Y3Ni8Rh [R-3m] by r2SCAN meta-GGA → enthalpy of formation -0.41 eV per atom
Cs3TmY2Te6 [C2/m] by r²SCAN+rVV10 → enthalpy of formation -1.66 eV per atom
infinite-layer barium cuprate by r²SCAN+U → enthalpy of formation -1.85 eV per atom
Li2CoAlO4 [C2/m] by r²SCAN+U → enthalpy of formation -2.38 eV per atom
CeHg2In3Br6 [C2/m] by r²SCAN+U → enthalpy of formation -1.08 eV per atom
LaBi3 [Cmcm] by r²SCAN+rVV10 → enthalpy of formation -0.59 eV per atom
C10H8ClN3O2Zn [P-1] by r²SCAN+rVV10 → enthalpy of formation -0.27 eV per atom
C6H4N2S2 [P212121] by r²SCAN+rVV10 → enthalpy of formation 0.10 eV per atom
Ni6ZnSb [P-6m2] by r2SCAN meta-GGA → enthalpy of formation -0.10 eV per atom
Yb4MgPd [F-43m] by r2SCAN meta-GGA → enthalpy of formation -0.38 eV per atom
LaNiAgGa2 [P4/nmm] by r2SCAN meta-GGA → enthalpy of formation -0.53 eV per atom
Ba4NiFe3O12 [R-3m] by r²SCAN+U → enthalpy of formation -2.12 eV per atom
Fe2Pd3Pt [Cmmm] by r2SCAN meta-GGA → enthalpy of formation -0.18 eV per atom
YAu2In2 [Pmmn] by r2SCAN meta-GGA → enthalpy of formation -0.63 eV per atom
Ba6PdSb2N [P21/c] by r²SCAN+rVV10 → enthalpy of formation -0.92 eV per atom
Ag3Bi3TiS8 [R-3m] by r2SCAN meta-GGA → enthalpy of formation -0.53 eV per atom
YScIr4 [F-43m] by r2SCAN meta-GGA → enthalpy of formation -0.83 eV per atom
YIrB4 [Pbam] by r2SCAN meta-GGA → enthalpy of formation -0.65 eV per atom
EuZn2Si2O7 [Cmcm] by r2SCAN meta-GGA → enthalpy of formation -2.65 eV per atom
Tl3Tb2BiSe6 [C2/m] by r²SCAN+rVV10 → enthalpy of formation -1.24 eV per atom
Na2Au3Si2 [C2/m] by r2SCAN meta-GGA → enthalpy of formation -0.29 eV per atom
NaRhF5 [C2/c] by r2SCAN meta-GGA → enthalpy of formation -2.13 eV per atom
CaSc3S4 [Cmmm] by r2SCAN meta-GGA → enthalpy of formation -2.16 eV per atom
LaSnBi2 [P4/mmm] by r²SCAN+rVV10 → enthalpy of formation -0.61 eV per atom